SnGeS₃Se (C2/m, no. 12) / DFT-PBEsol / energy of mixing from Sn2S3Se and Ge2S3Se in the R-3m structure 10.30 meV/atom
alpha-As, neutral point defect Bᵢ, pure-element reservoirs, 32-atom supercell / DFT (LDA) (remark: doubtful: it includes the strain energy of another functional's geometry) / formation energy 2.50 eV
zinc-blende CdTe (F-43m), (110) surface, 11.4 Å film / DFT (LDA) / electron affinity 4.14 eV; vs lab value: CdTe (F-43m): electron affinity = 4.4 eV (approximate value)
Sn2SSe (Pmn21) / DFT-PBE / lattice constant a 4.103 Å / lattice constant b 11.58 Å / lattice constant c 4.525 Å / density 5.384 g/cm³ / mean distance to the nearest neighbour 2.717 Å / shortest distance between two atoms 2.644 Å